Computed values

[HISS] Fe7Si [I4/mmm], (100) facet, d_slab = 3.9 Å (remark: doubtful: it includes the strain energy of another functional's geometry): surface energy per unit area = 1.86 J m-2